GGA-PBE gives TiMn4Co5 [P4/mmm, No. 123] a formation energy of -0.09 eV per atom. PBE force theorem, Monte Carlo gives Co6Ni [R-3, No. 148] (transition: Curie) a Curie temperature by the force theorem of 1311 K. r²SCAN gives TiFeP [P-62m, No. 189] a bulk modulus of 185 GPa. r2SCAN+rVV10 gives OsO2F [C2] a largest altermagnetic splitting of 0.29 eV, a mean altermagnetic splitting of 0.062 eV and a lead of the best altermagnetic order over the best other of 79.7 meV per magnetic atom. r²SCAN gives Ba2Pb(BO3)2 [C2/m] a formation energy of -2.63 eV per atom. r2SCAN+rVV10 predicts that PbBi2ZnTe5 [R3m, No. 160] has a volume of 33.4 Å³ per atom. HSE06 predicts that Ba2LaRuO6 [R-3] has a computed band gap of 2.41 eV. r²SCAN predicts that NaOs2O6 [Fm-3m, No. 225] has a density of 7.68 g/cm³, a cohesive energy of 5.06 eV/atom and a states at Fermi level of 0.30 per eV per atom. r2SCAN+rVV10 gives Tl2HgTe4 [I-42d, No. 122] (nonmagnetic calculation) a volume of 35.2 Å³ per atom. HSE06 predicts that ThTeI2 [C2/m, No. 12] has a computed band gap of 1.59 eV. r2SCAN+U+rVV10 predicts that Tl2CrBr4 [P4/mmm, No. 123] has a largest atomic moment of 3.51 μB, a magnetisation of 0.00 T and a lead of parallel spins over the best other order of -19 meV per magnetic atom. GGA-PBE predicts that CaPt [Pm-3m] has a shear modulus of 20 GPa and a Young's modulus of 54 GPa.